DFT results

Formula; Symmetry; Method; Result
ScZnSi; P63/mmc, no. 194; DFT-r2SCAN; "plasma frequency 3.04 eV; rms Fermi velocity 5.60 ×10⁵ m/s; resistivity times mean free path 30.4 ×10⁻¹⁶ Ω m²; highest plasma frequency 3.32 eV; resistivity times mean free path along best axis 25.2 ×10⁻¹⁶ Ω m²"
MgTiPt14; P4/mmm; DFT-r2SCAN; "plasma frequency 4.43 eV; rms Fermi velocity 3.23 ×10⁵ m/s; resistivity times mean free path 9.11 ×10⁻¹⁶ Ω m²; lowest plasma frequency 3.93 eV; highest plasma frequency 4.67 eV; resistivity times mean free path along best axis 8.66 ×10⁻¹⁶ Ω m²"
Rh2PtSn4; R-3m, no. 166; DFT-r2SCAN; "plasma frequency 5.62 eV; rms Fermi velocity 8.24 ×10⁵ m/s; resistivity times mean free path 13.4 ×10⁻¹⁶ Ω m²; lowest plasma frequency 3.67 eV; highest plasma frequency 6.37 eV; resistivity times mean free path along best axis 10.5 ×10⁻¹⁶ Ω m²"
Tb4Fe3B6; C2/m, no. 12; DFT-r2SCAN; "plasma frequency 1.41 eV; rms Fermi velocity 1.94 ×10⁵ m/s; resistivity times mean free path 50.7 ×10⁻¹⁶ Ω m²; lowest plasma frequency 1.20 eV; highest plasma frequency 1.70 eV; resistivity times mean free path along best axis 35.4 ×10⁻¹⁶ Ω m²"
La4IrAu2; C2/m, no. 12; DFT-r2SCAN; "plasma frequency 2.68 eV; rms Fermi velocity 3.11 ×10⁵ m/s; resistivity times mean free path 22.8 ×10⁻¹⁶ Ω m²; lowest plasma frequency 2.54 eV; highest plasma frequency 2.77 eV; resistivity times mean free path along best axis 20.6 ×10⁻¹⁶ Ω m²"
Mg2RhCu3; R-3m; DFT-r2SCAN; "plasma frequency 5.34 eV; rms Fermi velocity 6.28 ×10⁵ m/s; resistivity times mean free path 11.1 ×10⁻¹⁶ Ω m²; lowest plasma frequency 4.97 eV; highest plasma frequency 5.52 eV; resistivity times mean free path along best axis 10.5 ×10⁻¹⁶ Ω m²"
AgTaTe4; P-1; r²SCAN+rVV10; "plasma frequency 1.30 eV; rms Fermi velocity 3.07 ×10⁵ m/s; resistivity times mean free path 95.9 ×10⁻¹⁶ Ω m²; lowest plasma frequency 1.03 eV; highest plasma frequency 1.55 eV; resistivity times mean free path along best axis 72.2 ×10⁻¹⁶ Ω m²"
ordered Mg2.5Zn0.5In; I4/mmm, no. 139; DFT-r2SCAN; "plasma frequency 7.54 eV; rms Fermi velocity 11.5 ×10⁵ m/s; resistivity times mean free path 10.4 ×10⁻¹⁶ Ω m²; lowest plasma frequency 6.52 eV; highest plasma frequency 8.01 eV; resistivity times mean free path along best axis 9.42 ×10⁻¹⁶ Ω m²"
Sc2Ti3Co2; C2/m, no. 12; DFT-r2SCAN; "plasma frequency 1.82 eV; rms Fermi velocity 1.59 ×10⁵ m/s; resistivity times mean free path 25.0 ×10⁻¹⁶ Ω m²; lowest plasma frequency 1.38 eV; highest plasma frequency 2.14 eV; resistivity times mean free path along best axis 18.5 ×10⁻¹⁶ Ω m²"
CrNiAl12; Amm2; DFT-r2SCAN; "plasma frequency 2.55 eV; rms Fermi velocity 3.53 ×10⁵ m/s; resistivity times mean free path 30.9 ×10⁻¹⁶ Ω m²; lowest plasma frequency 1.67 eV; highest plasma frequency 3.53 eV; resistivity times mean free path along best axis 17.6 ×10⁻¹⁶ Ω m²"
Ti4MnPd; P4/mmm, no. 123; DFT-r2SCAN; "plasma frequency 3.66 eV; rms Fermi velocity 2.71 ×10⁵ m/s; resistivity times mean free path 10.4 ×10⁻¹⁶ Ω m²; lowest plasma frequency 1.84 eV; highest plasma frequency 4.29 eV; resistivity times mean free path along best axis 7.67 ×10⁻¹⁶ Ω m²"
Heusler Pd2MnGe; Fm-3m; DFT-r2SCAN; "plasma frequency 6.44 eV; rms Fermi velocity 7.55 ×10⁵ m/s; resistivity times mean free path 9.19 ×10⁻¹⁶ Ω m²; spin polarisation of current 28 %"